{"compound": "rhombohedral HgPbS2(11-20)", "space_group": "R3m", "system": "8.2 Å slab", "method": "LAK", "calculated direct gap Eg,dir [eV]": 2.025}